First-principles data

reaction CHNH* → CH* + NH* on Al-terminated γ-TiAl(110)
functional: RPBE//rev-vdW-DF2
intrinsic activation energy of the surface step, from the adsorbed reactant: 0.37 eV

loss of one H atom from adsorbed CHCHCH to the surface, forming CHCHC* and H*, on Al-terminated RuAl(100)
functional: r2SCAN+rVV10//rev-vdW-DF2
remark: the same calculation in rev-vdW-DF2 missed its lab check
intrinsic activation energy of the surface step, from the adsorbed reactant: 1.58 eV

CHCHCHCHCH(ads) → CHCHCHCCH(ads) + H(ads) on the Cu(111) surface
functional: r2SCAN+rVV10//rev-vdW-DF2
remark: the same calculation in rev-vdW-DF2 missed its lab check; the barrier may be too low, as DFT didn't follow the whole path
intrinsic activation energy of the surface step, from the adsorbed reactant: 1.49 eV

SiClF* → SiCl* + F* on Co/Si-terminated CoSi(100)
functional: r2SCAN+rVV10//rev-vdW-DF2
remark: the same calculation in rev-vdW-DF2 missed its lab check; the slab's lower magnetic state isn't used
intrinsic activation energy of the surface step, from the adsorbed reactant: 0.71 eV

splitting of Ti(HBr)NBr* into TiNBr* + HBr* on the mixed nitrogen/titanium-terminated TiN(100) surface
functional: r2SCAN+rVV10//rev-vdW-DF2
remark: the same calculation in rev-vdW-DF2 missed its lab check; freeing the products takes more than this barrier; the barrier may be far too high, as the path may not begin at the reactant's lowest pose; only an estimate, as no saddle converged; a reactant or product has no intact minimum
intrinsic activation energy of the surface step, from the adsorbed reactant: 0.08 eV

the reaction CH3O* → HCHO* + H* on Ru(10-11)
functional: RPBE//rev-vdW-DF2
intrinsic activation energy of the surface step, from the adsorbed reactant: 0.84 eV

the reaction (Cp)* → cyclo[CCHCHCHCH]* + H* on Mo(110)
functional: rev-vdW-DF2
remark: this method missed its lab check
intrinsic activation energy of the surface step, from the adsorbed reactant: 0.75 eV

the reaction CCHCHCC* → CHCHCC* + C* on Mo/N-terminated β-Mo2N(001)
functional: r2SCAN+rVV10//rev-vdW-DF2
remark: the same calculation in rev-vdW-DF2 missed its lab check
intrinsic activation energy of the surface step, from the adsorbed reactant: 0.77 eV

the reaction MoO2Cl* → MoO2* + Cl* on Mo/Si-terminated tetragonal MoSi2(110)
functional: RPBE//rev-vdW-DF2
remark: the barrier may be too low, as DFT didn't follow the whole path; the saddle is mainly another motion than the bond's breaking
intrinsic activation energy of the surface step, from the adsorbed reactant: 0.87 eV

SiClI2_ads → SiI2_ads + Cl_ads on silicon-terminated TiSi2(111) with the C54 structure
functional: RPBE//rev-vdW-DF2
intrinsic activation energy of the surface step, from the adsorbed reactant: 0.21 eV

SiH4* → SiH3* + H* on acac-precovered Rh(111) (1.9 acac/nm²), 1.57 nm² cell, acac: acetylacetonate
functional: RPBE//rev-vdW-DF2
remark: an adsorbed state may be short-lived; it may split as it lands; the saddle is mainly another motion than the bond's breaking; the reactant is unbound in this method, so this means little
intrinsic activation energy of the surface step, from the adsorbed reactant: 0.10 eV

the reaction SiH2Br2* → SiH2Br* + Br* on Si-terminated TaSi2(10-12)
functional: rev-vdW-DF2
remark: this method missed its lab check; it probably has a faster way to split
intrinsic activation energy of the surface step, from the adsorbed reactant: 0.18 eV
transition-state energy relative to the gas-phase reactant: -0.81 eV

SiCl2F* → SiCl2* + F* on the Ni/Si-terminated NiSi(010) surface (lattice parameters b < a < c)
functional: RPBE//rev-vdW-DF2
intrinsic activation energy of the surface step, from the adsorbed reactant: 0.36 eV

the reaction CH2CCHCCH* → CH2CCHCC* + H* on Al/Rh-terminated RhAl(110)
functional: r2SCAN+rVV10//rev-vdW-DF2
remark: the same calculation in rev-vdW-DF2 missed its lab check
intrinsic activation energy of the surface step, from the adsorbed reactant: 1.25 eV
transition-state energy relative to the gas-phase reactant: -2.44 eV

loss of one H atom from adsorbed CH3CH2CH2CH to the surface, forming CH3CH2CH2C* and H*, on Al-terminated Al3Ti(110)
functional: rev-vdW-DF2
remark: this method missed its lab check
intrinsic activation energy of the surface step, from the adsorbed reactant: 0.50 eV

elementary step SiBr2Cl2* + * → SiBrCl2* + Br* on tetragonal WSi2(112) with Si termination
functional: r2SCAN+rVV10//rev-vdW-DF2
remark: the same calculation in rev-vdW-DF2 missed its lab check
intrinsic activation energy of the surface step, from the adsorbed reactant: 0.46 eV
transition-state energy relative to the gas-phase reactant: -0.03 eV

the reaction Sc(Me-amd)* → Sc(CH3NC(CH3)NCH2)* + H* on Al/Sc-terminated Al3Sc(111), Me-amd: N,N'-dimethylacetamidinate
functional: r2SCAN+rVV10//rev-vdW-DF2
remark: the same calculation in rev-vdW-DF2 missed its lab check
intrinsic activation energy of the surface step, from the adsorbed reactant: 1.09 eV

loss of one H atom from adsorbed CH3NH to the surface, forming CH3N* and H*, on Si-terminated NiSi2(111)
functional: rev-vdW-DF2
remark: this method missed its lab check
intrinsic activation energy of the surface step, from the adsorbed reactant: 1.64 eV

bond scission of adsorbed Ta(C2H4)F4 that gives TaF4* and C2H4* on the Al-terminated (110) surface of Al3Ta
functional: optB88-vdW//rev-vdW-DF2
remark: the same calculation in rev-vdW-DF2 missed its lab check
intrinsic activation energy of the surface step, from the adsorbed reactant: 0.85 eV

CH2NH(ads) → CH2N(ads) + H(ads) on the Ni(111) surface
functional: rev-vdW-DF2
remark: this method missed its lab check
intrinsic activation energy of the surface step, from the adsorbed reactant: 0.69 eV
transition-state energy relative to the gas-phase reactant: -0.66 eV

the reaction SiCl3CH3* → SiCl2CH3* + Cl* on Ni-terminated δ-Ni2Si(100) (axes b < a < c)
functional: RPBE//rev-vdW-DF2
intrinsic activation energy of the surface step, from the adsorbed reactant: 0.66 eV
transition-state energy relative to the gas-phase reactant: 0.62 eV

transfer of an N,N'-diisopropylacetamidinato ligand from Al(iPr-amd)I2* to the Al/Co-terminated CoAl(110) surface, leaving AlI2*, iPr-amd: N,N'-diisopropylacetamidinate
functional: RPBE//rev-vdW-DF2
remark: an adsorbate has partly split; only an estimate, as no saddle converged; further bonds break past the saddle
intrinsic activation energy of the surface step, from the adsorbed reactant: 3.96 eV

splitting of CCH2CH2CCCH2CHC* into CCH2CH2C* and CCH2CHC* on the (211) face of iridium with preadsorbed oxygen at 3.7 × 10¹⁴ cm⁻², lateral cell area: 1.09 nm²
functional: RPBE//rev-vdW-DF2
remark: the layer rearranges into a higher form than its reference, and a lower one may exist
intrinsic activation energy of the surface step, from the adsorbed reactant: 1.02 eV

the reaction C2H5* → C2H4* + H* on Co/Si-terminated CoSi2(110)
functional: rev-vdW-DF2
remark: this method missed its lab check; the barrier may be too low, as DFT didn't follow the whole path
intrinsic activation energy of the surface step, from the adsorbed reactant: 0.71 eV